Simulation summary

Compound	Symmetry	Method	Formation energy from the elements [eV per atom]
FrAl2SbTe2	P-4m2	r2SCAN+D4	-0.68